Hf2ZrTiO8 (Cm), +3% uniaxial strain along [001] by PBEsol -> largest Ti–ligand distance in the first coordination shell 2.064 Å, mean transverse normal strain -0.937 %
rhombohedral NaCrSe2 (R-3m), +0.75% uniaxial strain along [1-100] by MACE-MPA-0 (machine-learned potential) -> strain energy per atom 0.303 meV per atom, σ_uniaxial (tensile > 0) 0.609 GPa
Ba2ScNbO6 (Pmm2) by PBEsol -> ΔHf -3.2 eV atom⁻¹
monoclinic RuCo3Si8 (C2/m) by GFN1-xTB (tight binding) (remark: without LO-TO splitting) -> highest-frequency Γ mode without LO–TO splitting 415 1/cm
rhombohedral Li2NbSbSe6 (R-3) by PET-OMAD-S (machine-learned potential) -> shear modulus (VRH average) 18.08 GPa, VRH Young's modulus 47.22 GPa, elastic constant C11 59.12 GPa, elastic constant C12 18.71 GPa, elastic constant C13 37.24 GPa, elastic constant C33 76.62 GPa
W2MoReSe8 (P3m1), -1.5% biaxial strain in the (10-10) plane by PBE+D3(BJ) -> net spin moment 0.0 μB per atom
monoclinic H4MgO2Cl2 (C2/m), on the lattice of H4FeO2Cl2 by HSEsol -> calculated band-gap energy 6.6 eV
tetragonal BaCoSnS4 (I-4) by PBE -> calculated band-gap energy 0.6 eV
Ge2Al2Te5 (P-3m1) by r²SCAN (remark: doubtful) -> electronic DOS in a window of about ±0.2 eV centered on the Fermi energy 0.092 states/eV per atom
trigonal VFeC (P3m1), at 2 GPa by PBEsol -> cell length a 2.853 Å, c lattice constant 4.137 Å, volumetric mass density 6.762 g/cm3, mean NN distance 1.924 Å, shortest V–X distance (X in the first shell) 1.994 Å, largest V–ligand distance in the first coordination shell 1.994 Å
tetragonal Ba2ZrTiO6 (P4/mmm) by r²SCAN -> electron effective mass m* 0.67 m0
tetragonal Ca2Fe2OS2F2 (I4/mmm) by PBEsol -> electronic DOS in a window of about ±0.2 eV centered on the Fermi energy 0.506 states/eV per atom, electron spin polarization in an energy window around EF -33.89 %, maximum spin magnetic moment on a single atom 2.733 Bohr magnetons
monoclinic SnSi4C2Ge3 (Cm) by PBE -> cell volume per atom 17 A^3/atom
tetragonal RuNiCo3 (I4mm), on the lattice of RuNiAl3 by PBE -> mean NN distance 2.566 Å, average distance from the Co site to its first coordination shell 2.731 Å
trigonal InGaAlSb3 (P3m1) by r²SCAN -> elastic constant C33 102.4 GPa, elastic constant C44 25.56 GPa, Poisson's ratio (Voigt–Reuss–Hill average) 0.261, Vickers hardness HV from an empirical formula 4.383 GPa, longitudinal wave speed cL in a polycrystal 4.172 km s⁻¹, speed of sound (shear waves, polycrystal) 2.372 km s⁻¹
trigonal ScGaAl2N4 (P3m1) by rSCAN -> ΔHf -1.4 eV atom⁻¹
orthorhombic Ag3Cu3In2 (Pmm2) by LDA -> volumetric mass density 10.16 g/cm3, mean NN distance 2.686 Å, cell length a 4.461 Å, b 5.631 Å, c lattice constant 4.839 Å, mean bond length between the In site and its 12 nearest neighbours 2.792 Å
rhombohedral AlBN2 (R3m), +0.5% uniaxial strain along [0001] by HSE06@PBE -> calculated band-gap energy 4.4 eV
tetragonal SrAl4 (I4/mmm), +1.6% biaxial strain in the (100) plane, other dimensions held by PET-MAD-S 1.6 (machine-learned potential) -> strain energy per atom 4.422 meV per atom, mean biaxial stress (tension positive) 1.956 GPa
tetragonal Pb2Cd3ZnSe6 (P4/mmm), at 1.5 GPa by optB88-vdW -> electronic DOS in a window of about ±0.4 eV centered on the Fermi energy 0.187 states/eV per atom
cubic SrPbDySbO6 (F-43m) by PBE -> ΔHf -2.2 eV atom⁻¹
monoclinic Cu2TlSe2O10 (C2/m), +3% biaxial strain in the (001) plane by SevenNet-0 (machine-learned potential) (remark: doubtful: it relaxed to a cell whose proportions differ from the given one's by over 8%) -> cell volume per atom 17 A^3/atom
tetragonal Sr2MgGe2O7 (P-421m), -0.5% uniaxial strain along [001] by rigid-ion Morse (force field) -> strain energy per atom 0.075 meV per atom, σ_uniaxial (tensile > 0) -0.326 GPa
InAl3N4 (P3m1) by PBEsol -> frequency of the lowest Γ-point optical mode (negative values denote imaginary frequencies) 93.90 1/cm